Formula	Case	Theory	Remark	Harmonic wavenumber [cm-1]
α-cristobalite SiO2(101) slab bearing 4.9 single silanols (≡Si-OH) per square nanometer of surface	band of the bend of OH bonded to Hf and Si (one mode per cell) at the reacting site after the step O-HfCl3* + tBuOH → O-HfCl2(OtBu)* + HCl (earlier: HfCl4 binds at O-H and loses Cl as HCl), 1.6 nm² supercell	rev-vdW-DF2	such values missed their lab check in r2SCAN+rVV10; the product may have lower forms	1050